Computed values

HfSnGeSiO8 (Pmmm) by PBEsol (remark: doubtful: the cell and its end members may not have kept one structure) => ΔE_mix vs. Pmmm HfGe₂SiO₈ and Pmmm HfSn₂SiO₈ 37.19 meV atom⁻¹